{"formula": "Ru(acac) adsorbed on Al-terminated RuAl(100)", "case": "acac: acetylacetonate", "xc": "rev-vdW-DF2", "shortest Ru–Al bond length between adsorbate and surface [Å]": 2.36, "shortest adsorbate-surface Ru-Ru bond length [Å]": 3.02, "shortest O–Al bond length between adsorbate and surface [Å]": 1.84, "longest C–C bond in the adsorbed species [Å]": 1.50, "longest C-O bond length in the adsorbate [Å]": 1.31, "Ru–C bond length in the adsorbate [Å]": 2.24}